diamond cubic Si, Se_Si–S_Si, spin magnetic moments of 1 and 0 μB in charge states +1 and 0, respectively by HISS + one-dimensional multiphonon theory with HSE06 coupling (remark: depends on the cell's size; from an extrapolated curve; other routes probably dominate; such values missed their lab check badly, and real capture can be far faster) => electron capture cross-section σ_n at 300 K via direct multiphonon emission, defect charge q = +1 before capture 2.9e-15 cm²
a free-standing (001) film of 6 cation layers cut from monoclinic (P21/c) Hf0.5Zr0.5O2, Hf and Zr in alternate planes, 2×1 cell, bare, doped with 2 Sm for Hf and 1 O vacancy per 53 Å² cell, dopants in the outermost cation layer at the face with the lower vacuum level before doping by r2SCAN+rVV10 (remark: not checked against measurements) => ECN_av(Sm) 4.65, average bond length d_avg at the Sm site 2.276 Å, average q_Bader(Sm) 2.10 e, shortest interatomic distance d(Sm–Sm) 4.33 Å, closest Sm-to-O-vacancy distance 2.21 Å, mean bond-vector change far from the dopant atoms 0.03 Å
Ga-doped polar orthorhombic ZrO₂ (Pca2₁) with Ga on 6.25% of cation sites and charge-compensating vacancies on 1.56% of O sites, (001) layer under equibiaxial strain of -2%, one Zr₃₀Ga₂O₆₃ special quasi-random cell, domain-wall-free switching through Pbcm with oxygen displaced across the cation layers by r2SCAN+rVV10 (remark: this method missed its lab check; real films switch at far lower fields) => homogeneous-switching coercive field from the path's steepest slope, forward 13.2 MV/cm, theoretical intrinsic coercivity from the steepest slope of the polarization-reversal path, backward 10.3 MV/cm
Cu(hfac)(vtms) adsorbed on Al/Cu-terminated η2-CuAl(001) (axes b < c < a), hfac: hexafluoroacetylacetonate, vtms: vinyltrimethylsilane, SiC5H12 by detailed balance with unit sticking on optB88-vdW//rev-vdW-DF2 (remark: the same calculation in rev-vdW-DF2 missed its lab check on binding energies) => log10(k_d/s⁻¹) for desorption at 200 °C -24.0, log10(k_d/s⁻¹) for desorption at 300 °C -16.5, log10(k_d/s⁻¹) for desorption at 400 °C -11.2
hydroxylated monoclinic HfO2(001), with 7.6 bridging OH per nm², then modified (OH replaced by F: 0.9 per nm²), recoil ejection of F from the surface, F sitting 0.60 Å below the top atom, 2-fold coordinated to substrate Hf, kicked straight out along the normal, lateral cell area 1.06 nm², 0 K by r2SCAN molecular dynamics (remark: not checked against measurements; the fragment may still share charge with the slab where its flight was stopped) => estimated outward translational energy of the desorbed F atom after a recoil of 9.518 eV 0.52 eV
hydroxylated anatase TiO2(001), with 4.7 terminal OH per nm², C atom (in C5H9N2, which has no bond to the surface; bonded to H and 2 N) of reacted 1,3-dimethylimidazol-2-ylidene (turned into C5H9N2 (with H from the slab, with no bond to the surface)), coverage 0.78 per nm² by PBEsol ΔSCF on r2SCAN+rVV10 geometries (remark: not checked against measurements; the real surface's full reconstruction is left out; other products may be lower) => C 1s core-level shift vs. C bonded to 2 N in gas-phase 1,3-dimethylimidazol-2-ylidene 3.15 eV
monoclinic ZrO₂ [P2₁/c, no. 14], point defect Cl_O, +3 charge state, on the oxygen site with 3 zirconium neighbors between 2.05 and 2.16 Å by r²SCAN (remark: such values missed their lab check; metastable, as the same atoms form a lower defect) => initial-state chemical shift of the oxygen 1s binding energy for one atom 4.3 Å from the centre of the defect, referenced to the perfect lattice 0.84 eV
amorphous Ga-Zn mixed oxide with a molar Ga-to-Zn ratio of 1:1, Ga atom (with a share of the trapped electrons; neighbours O at 1.87, 1.93 and 1.97 Å; nearest metal Ga at 2.58 Å; 2.96 Å from the defect) at interstitial H (charge -1; as a hydroxyl; nearest metals Zn at 2.6 Å, Ga at 2.6 Å, Zn at 2.7 Å, Zn at 2.8 Å and Ga at 2.9 Å) by r²SCAN (remark: not checked against measurements; a learned potential made the glass; metals trap two of the electrons; without the cell's charged background, about 0.2 eV higher per unit of positive charge; with the core hole its sign may differ) => Ga 1s binding energy shift without final-state effects, relative to the Ga average in the defect-free film 0.11 eV, initial-state Ga 1s core-level shift (CLS) from the same atom's binding energy in the pristine structure 0.09 eV
Mo((CH₃)₃CN)2Cl₂* → Mo((CH₃)₃CN)Cl₂* + (CH₃)₃CN* over Mo(110) at 11.4 preadsorbed Si per nm², 1.75 nm² of surface per periodic cell by RPBE//rev-vdW-DF2 (remark: the surface itself rearranges; an adsorbed state may be short-lived; the barrier may be too high, as the path starts above the reactants' lowest state; the reactant is unbound in this method, so this means little) => activation energy from the adsorbed reactant 0.96 eV
α-cristobalite SiO2(101) with 4.9 single silanols per nm², band of the torsion of OH bonded to Si (one mode per cell) at the reacting site after the step Mg-O-H* + HfCl4 → Mg-O-HfCl3* + HCl (earlier: MgCp2 binds at O-H and loses Cp as CpH, then H2O replaces the grafted group's Cp with OH, releasing CpH), 1.6 nm² cell by rev-vdW-DF2 (remark: not checked against measurements; the product may have lower forms; less sure, as it couples to atoms that were held) => out-of-plane IR intensity per cell 0.0 km/mol
pristine RuO₂(110), ordered monolayer of the carboxylic acid C5H10O2 (R-COOH → RCOO* + H*, R = butyl, H* on a surface anion) by rev-vdW-DF2 (remark: not checked against measurements; r2SCAN+rVV10's magnetism here may be an artefact; a small difference, which magnifies errors; at one density or more, not every molecule is bonded to the surface; at one density or more, protons moved, so the layer isn't quite the equation's product; at one density or more, without spin, though the layer may be magnetic) => differential reaction energy per molecule from 3.40 to 5.10 molecules/nm² (negative = favorable) -0.9 eV
V_O near the SiO₂/polar-face 4H-SiC interface (model 3), 0.6 Å into the amorphous SiO2 from interface 2, the C face, (000-1), of 4H-SiC against SiO2, total charge +1, reaction: among the atoms of Si-H-C, a step that breaks C-H and Si-H and forms C-Si and O-H by r2SCAN + transition-state theory with a kT/h prefactor (remark: one path at one site in one model; a more direct path may be much lower; the reactants have a lower arrangement; not checked against measurements) => log10(k_f/s⁻¹) with zero-point energy correction at 125 °C 6.2, log10(k_f/s⁻¹) with zero-point energy correction at 400 °C 9.2
amorphous Ga-Zn mixed oxide with a molar Ga-to-Zn ratio of 5:1, Ga atom (with a share of the trapped electrons; neighbours O at 1.87, 1.90 and 1.91 Å; nearest metal Ga at 2.65 Å; 1.56 Å from the defect) at an O vacancy (charge 0; the missing O was bonded to 3 Ga; nearest metals Ga at 1.5 Å, Ga at 1.6 Å, Ga at 2.2 Å, Ga at 3.1 Å and Zn at 3.5 Å) by HSE06 on r2SCAN geometries (remark: such values missed their lab check; a learned potential made the glass) => ⁷¹Ga quadrupolar coupling constant C_Q -17.5 MHz, η (EFG) 0.66
4H-SiC, point defect Ag_Si, 4H polytype, charge +1, spin 1, on the hexagonal site of Si, about C1 symmetry, nucleus: Ag with 4 C at 2.12 to 2.15 Å, part of the defect, 2.14 Å from the atom with the most spin by HSE => Voronoi spin population of the atom 0.285 electrons, integrated s spin density inside the atomic PAW sphere -0.008 electrons, integrated p spin density inside the atomic PAW sphere 0.057 electrons, atomic d spin population ρ_d (PAW sphere) 0.137 electrons, f-orbital spin population in the atom's PAW sphere 0.002 electrons
aqueous cleavage of the Si-Ge bond of SiH-Ge at a corner of a ten-atom cage cut from silicon and capped with H, as on a (111) face, with Si elsewhere (a cluster model of SiGe) by water, pure water, 3 explicit water molecules added, via the associative pathway by LC-ωPBE-D3(BJ)/SMD//B3LYP-D4 (remark: this method missed its lab check; rough, as its top isn't a saddle; ωB97M-V's barriers for Ge and SiGe are far above those from measured etch rates) => Δ‡G at 25 °C (greatest increase from the reactants or any preceding local minimum) 140.6 kJ/mol, log10 of the Eyring rate constant per bond (s⁻¹) in pure water at 25 °C -11.8
gas-phase dissociative electron attachment e⁻ + SbCl3(SMe2) → SbCl2(SMe2) + Cl⁻ by ωB97M-V//ωB97X-D3(BJ) (remark: not checked against measurements) => thermochemical threshold at 0 K -0.18 eV
InGaZnO₄ (indium gallium zinc oxide) [R3m, no. 160], cleavage along the (0001) plane, cation-ordered R3m, 1.96 Å plane separation at the cut, O outermost on one face and Ga with O on the other by PBEsol on rescaled r2SCAN geometries (remark: not checked against measurements; may depend on the slab's thickness) => unrelaxed work of separation (both surfaces combined) 3.88 J m-2
the reaction CHCCH* → CHC* + CH* on Ni/Si-terminated NiSi(111) precovered with 13.0 O per nm², 1.16 nm² cell by rev-vdW-DF2 (remark: the layer has a lower arrangement that the search missed; the barrier may be too high, as the path starts above the reactants' lowest state; the surface itself rearranges; counts from the reactant's rearranged layer; the top may be too high, as its layer is in a higher form than the reactant's; may include a further rebuilding of the surface) => length of the breaking C-C bond at the TS 1.93 Å, magnitude of the imaginary frequency at the transition state in the rigid-slab approximation 235 cm^-1, net charge on the adsorbate at the saddle point (Bader partitioning) -3.58 e, ΔZPE‡ (forward) -0.10 eV
gas-phase oxidative addition Cu(hfac) + N2H4 → Cu(hfac)(NH2)2, hfac: hexafluoroacetylacetonate by ωB97M-V//ωB97X-D3(BJ) (remark: this method missed its lab check on transition metals' reaction enthalpies) => heat of reaction ΔH at 298 K -5.7 kJ/mol, Δ_rG(100 °C, 1 bar) 58.2 kJ/mol, Δ_rG(200 °C, 1 bar) 75.3 kJ/mol, Δ_rG(300 °C, 1 bar) 92.1 kJ/mol, Δ_rG(400 °C, 1 bar) 108.6 kJ/mol
beta-Ga2O3 [C2/m], interstitial H next to interstitial O, net spin 1 μB at charge 0 and 0 μB at charge -1, in a metastable form at charge -1 by HISS (remark: one charge is never the lowest (negative U); such values missed their lab check) => classical (Franck-Condon) emission energy for radiative electron capture at charge 0 0.07 eV, Franck-Condon photoionization energy for electron release from charge -1 4.31 eV
a-In–Ga–Zn–O with cation ratio In:Ga:Zn = 3:1:1, In atom (with a share of the trapped electrons; neighbours O at 2.16, 2.17, 2.28 and 2.33 Å; nearest metal In at 2.86 Å; 1.6 Å from the defect) at an O vacancy with one H 2.8 Å away (charge -1; as H on metal; the missing O was bonded to 3 In; the metals nearest to the vacant site are In at 1.6 Å, In at 1.8 Å, In at 2.3 Å, In at 3.2 Å and Ga at 3.6 Å) by r²SCAN (remark: such values missed their lab check, which had only other elements; a learned potential made the glass; it may ionize in a larger cell; metals trap two of the electrons, and in HSE06 such forms are almost never as stable as charge +1; the sign means little, as η is near 1) => indium-115 quadrupolar coupling C_Q 161 MHz, η (EFG) 0.87
the aqueous cleavage of the Ga-N bond of GaF2(H2O)-NHGa(OH)2(H2O) (a cluster model of GaN) by acid hydrolysis with H3O⁺, 3 further explicit waters, etchant at 1 mol/L, hydrolysis by ωB97M-V/C-PCM//B3LYP-D4 (remark: this method missed its lab check; the metal has fewer neighbors than in many solids, so may react far more easily than its film; the metal may hold too few waters; ωB97M-V's barriers on metals are below measured ones; forms with a further bridge, which can be much lower, were left out) => Δ‡G at 25 °C (greatest increase from the reactants or any preceding local minimum) 85.5 kJ/mol, decadic logarithm of the Eyring–Polanyi rate per bond in s⁻¹ at 25 °C with etchant at 1 mol dm⁻³ -2.2
complex of one oxygen vacancy and 2 hydrogen atoms near the a-Al₂O₃/a-SiO₂ interface, 2.6 angstroms inside the Al₂O₃ (amorphous) from interface 1 by TASK (remark: one site in one model; a metastable level in HSE06; the passivant doesn't stay bonded at the defect; the same calculation in HSE06 missed its lab check) => thermodynamic transition level ε(+1/0) relative to the valence band maximum of amorphous Al₂O₃ 1.08 eV
thermal ALD of Ru on Ru(0001) from Ru(PhEt)(chd), then H2O, doses: 10 Pa for 2 s then 100 Pa for 10 s, with 5 s purges, PhEt: ethylbenzene, chd: 1,3-cyclohexadiene by a mean-field microkinetic model on optB88-vdW//rev-vdW-DF2 (worse than guessing on published processes) (remark: this model missed its lab check; the model has no sink for the precursor's carbon, so any that stays limits growth; self-limited growth, with solid C favoured) => net number of Ru atoms deposited per unit area per cycle at 300 °C 0.78 atoms/nm²